First-principles data

Mg4CuO5 [I4/mmm] by PBEsol+DMFT => largest lasting moment of a d shell in the paramagnet 0.917 μB, largest instantaneous moment of a d shell 0.959 μB
NaLiRu2O4 [Fdd2] by PBEsol+DMFT => largest lasting moment of a d shell in the paramagnet 0.270 μB, largest instantaneous moment of a d shell 1.367 μB, mass enhancement of the quasiparticles 1.359
Ni1 Pt2 [I4/mmm], (001)-oriented surface, film 5.5 angstroms in thickness by PBEsol+DMFT => largest lasting moment of a d shell in the paramagnet 0.461 μB, largest instantaneous moment of a d shell 1.092 μB, mass enhancement of the quasiparticles 1.449
T′-La₄Ni₃O₈, substitutional Pb impurity at the Ni site (site 2 of 2), sublattice concentration 1/6 by PBEsol+DMFT => largest lasting moment of a d shell in the paramagnet 0.754 μB, largest instantaneous moment of a d shell 1.056 μB
Ti2AlN [P63/mmc], Cr substituting for Ti, 1 in 16 by PBEsol+DMFT => largest lasting moment of a d shell in the paramagnet 1.339 μB, largest instantaneous moment of a d shell 2.436 μB
Cl4 F1 Ti1 Tl2 [P4/mmm] by PBEsol+DMFT => largest lasting moment of a d shell in the paramagnet 0.982 μB, largest instantaneous moment of a d shell 1.321 μB
VSe [P63/mmc], P substituting for V, 1 in 18 by PBEsol+DMFT (remark: not the ground state) => largest lasting moment of a d shell in the paramagnet 2.988 μB, largest instantaneous moment of a d shell 3.127 μB
Co1 Ir1 Zn1 Zr1 [F4̄3m], (110)-oriented surface, film 4.3 angstroms in thickness by PBEsol+DMFT => largest lasting moment of a d shell in the paramagnet 0.454 μB, largest instantaneous moment of a d shell 1.462 μB, mass enhancement of the quasiparticles 1.509
Bi1 Cu2 F8 [C2/m] by PBEsol+DMFT => largest lasting moment of a d shell in the paramagnet 0.976 μB, largest instantaneous moment of a d shell 1.058 μB
CuSiF6 [P-1], O substituting for F (site 1 of 3), 16.7% O by PBEsol+DMFT => largest lasting moment of a d shell in the paramagnet 1.921 μB, largest instantaneous moment of a d shell 1.940 μB
A15 Mo₃Si [Pm3̄n] by PBEsol+DMFT => largest lasting moment of a d shell in the paramagnet 0.042 μB, largest instantaneous moment of a d shell 1.739 μB, mass enhancement of the quasiparticles 1.095
Mn1 Pd1 Te1 [R3m] by PBEsol+DMFT => largest lasting moment of a d shell in the paramagnet 4.183 μB, largest instantaneous moment of a d shell 4.239 μB
LiNbO2 [P63/mmc] by PBEsol+DMFT => largest lasting moment of a d shell in the paramagnet 0.000 μB, largest instantaneous moment of a d shell 1.511 μB
Au1 Co1 N1 Ni2 [P2/m], substitutional C impurity at the N site, sublattice concentration 1/6 by PBEsol+DMFT => largest lasting moment of a d shell in the paramagnet 1.140 μB, largest instantaneous moment of a d shell 1.669 μB
Zn3NiO4 [Cmmm] by PBEsol+DMFT (remark: not the ground state) => largest lasting moment of a d shell in the paramagnet 1.889 μB, largest instantaneous moment of a d shell 1.917 μB
Ge3 In1 La2 Pd4 [P4̄m2], neutral Pd-site vacancy (site 2 of 3), 30-site supercell by PBEsol+DMFT => largest lasting moment of a d shell in the paramagnet 0.027 μB, largest instantaneous moment of a d shell 0.769 μB